DFT results

DFT (LDA) predicts that Mg2Zn2SSeTe2 (P4mm) (remark: doubtful: it includes the strain energy of another functional's geometry) has a heat of formation of -0.64 eV atom⁻¹.

DFT-r2SCAN predicts that Sc$_3$HfCu$_8$ (R3m, No. 160) has a heat of formation of -0.18 eV atom⁻¹.

DFT-PBE predicts that lanthanum monogermanide (LaGe) (Cmcm, No. 63) has a heat of formation of -0.52 eV atom⁻¹.

DFT-PBE gives NbWCN (Pmm2, No. 25) a heat of formation of -0.62 eV atom⁻¹.

SevenNet-l3i5 (machine-learned potential) gives In$_3$AlO$_6$ (R32, No. 155) a heat of formation of -1.88 eV atom⁻¹.

DFT-PBEsol gives Ba$_3$SrTa$_2$O$_9$ (P-3m1, No. 164) a heat of formation of -3.10 eV atom⁻¹.

DFT-r2SCAN gives MgAl2O4 spinel (Fd-3m) (remark: doubtful: it includes the strain energy of another functional's geometry) a heat of formation of -3.32 eV atom⁻¹. As measured, it has a formation enthalpy of -2300.3 kJ/mol (spinel, 298 K, internally consistent dataset, optimised value).

DFT-PBEsol gives NaAuO (Cmme, No. 67) a heat of formation of -0.72 eV atom⁻¹.